{"formula": "reaction Si2Cl6* → 2 SiCl3* on Ni/Si-terminated NiSi(111) precovered with 2.6 Si per nm²", "case": "A = 1.16 nm²", "xc": "harmonic transition-state theory on RPBE//rev-vdW-DF2", "remark": "only an estimate, as no saddle converged; may be too fast, as any rise to the separated fragments isn't counted", "log10 γ at 300 °C, γ = reaction probability per gas-surface collision": -21.0}
{"formula": "indium zinc oxide (amorphous, 1 In per 5 Zn)", "case": "Zn atom (bonded to 4 O at 1.90 to 2.00 Å), non-defective cell, melt-quench realization 1", "xc": "r2SCAN meta-GGA", "remark": "such values missed their lab check; a learned potential made the glass", "⁶⁷Zn NQCC (C_Q) [MHz]": -15.8, "asymmetry parameter of the nuclear quadrupole interaction": 0.71}
{"formula": "surface reaction SiFN(CH3)2* → SiN(CH3)2* + F* on the Ni-terminated δ-Ni2Si(100) surface (axes b < a < c)", "xc": "r²SCAN+rVV10//rev-vdW-DF2", "remark": "the same calculation in rev-vdW-DF2 missed its lab check", "energy barrier for the surface reaction from the adsorbed initial state [eV]": 1.36}
{"formula": "the reaction CCHCHCCHO* + O* → CCHCHCCO* + OH* on Rh(211)", "xc": "rev-vdW-DF2", "remark": "not checked against measurements", "energy of reaction with all species adsorbed separately [eV]": -0.16}
{"formula": "the gas-phase dissociative electron attachment e⁻ + AlFCl2 → AlCl2⁻ + F", "xc": "ωB97M-V//ωB97X-D3(BJ)", "remark": "not checked against measurements", "thermochemical threshold at 0 K [eV]": 4.19}
{"formula": "a-Si3N4 with 4.3 NH2/nm² and 4.3 NH/nm²", "case": "reaction [C4H10O3Si]H* + Ru(EtCp)2 → [C4H10O3Si]Ru(EtCp)* + EtCpH (Ru(EtCp)2 = bis(ethylcyclopentadienyl)ruthenium) at a full inhibitor layer of butyltrihydroxysilane (bound by Si(nBu)(OH)3 + NH2* → SiC4H11O3* + NH3; 3.4 per nm²), less one molecule per cell,, supercell area of 1.16 nm²", "xc": "optB88-vdW//r²SCAN+rVV10", "remark": "not checked against measurements; its edge-sharing tetrahedra may be unusually reactive; one patch of a glass that a learned potential made; the reference layer relaxed to a lower form; the slab has a lower form", "ΔE_TS (vs. separated reactants) [eV]": 0.58, "activation barrier from the adsorbed state [eV]": 2.20, "reaction energy before product desorption, relative to the separated reactants [eV]": -0.43, "reaction energy from the separated reactants to the separated products [eV]": 1.56}
{"formula": "amorphous In-Ga-Zn oxide (In:Ga:Zn = 2:1:1)", "case": "18 Zn atoms, defect-free, quenched sample 4", "xc": "HSE06 on r²SCAN geometries", "remark": "such values missed their lab check; a learned potential made the glass", "mean absolute ⁶⁷Zn quadrupolar coupling constant C_Q over all sites [MHz]": 21.2, "average absolute nuclear quadrupole coupling constant (C_Q) of ⁶⁷Zn for the 12 sites with 4-fold oxygen coordination [MHz]": 22.1, "average absolute nuclear quadrupole coupling constant (C_Q) of ⁶⁷Zn for the 6 sites with 5-fold oxygen coordination [MHz]": 19.4}
{"formula": "Ti substituting for Cu at the (112)[1-10] symmetric tilt grain boundary in θ-CuAl2", "case": "1.21 solute atoms per nm²", "xc": "r2SCAN meta-GGA", "remark": "not checked against measurements; may include another fault beside the boundary; a lower structure may exist", "segregation energy relative to the equivalent site in bulk CuAl2 (negative if bound), most stable site [eV]": -1.45}